DFT results

According to hybrid DFT (HSE06), a (100) slab of Cl₂F₂Fr₂Hg (space group I4/mmm, no. 139) (5.0-Å-thick slab) has an electron affinity of 2.2 eV.
According to DFT (r2SCAN), B on the Sn site in 2H-tin(IV) sulfide (space group P-3m1, no. 164) (sublattice concentration 1/9) has a net spin moment of the cell of 1 μB and a largest spin moment on one atom of 0.261 μB.
According to DFT (r2SCAN), La on the Y site (next to 6 S) in S₂SeY₃ (space group P-3m1, no. 164) (sublattice concentration 1/12) has a density of states within about 0.4 eV of the Fermi level of 0.476 states/eV per atom.
According to hybrid DFT (HSE06), Sc2InSe (space group R-3m) has a calculated band gap of 0.0 eV.